{"compound": "Rh2CuAl9", "space_group": "P-3m1", "method": "PET-OMat-S (machine-learned potential)", "bulk modulus [GPa]": 114}
{"compound": "BSiPN4", "space_group": "R3", "method": "PBEsol+D3", "bulk modulus [GPa]": 204}
{"compound": "Li4Mg2Cd2Bi3Sb", "space_group": "Fmm2", "method": "PET-MAD-S 1.6 (machine-learned potential)", "bulk modulus [GPa]": 37}
{"compound": "HfPt8Ta3", "space_group": "Immm, No. 71", "method": "GGA-PBEsol", "bulk modulus [GPa]": 259}
{"compound": "Al3As4Ga3P2", "space_group": "P3m1, No. 156", "method": "PET-MAD-S 1.6 (machine-learned potential)", "bulk modulus [GPa]": 71}
{"compound": "Ca2CdO6Se", "space_group": "R-3, No. 148", "method": "PET-OMat-S (machine-learned potential)", "bulk modulus [GPa]": 112}
{"compound": "Cd2HgMg2Te5", "space_group": "R3m, No. 160", "method": "GGA-PBEsol", "bulk modulus [GPa]": 39}
{"compound": "Ag2C3CuN3Se3", "space_group": "Cm, No. 8", "method": "GGA-PBEsol", "bulk modulus [GPa]": 35}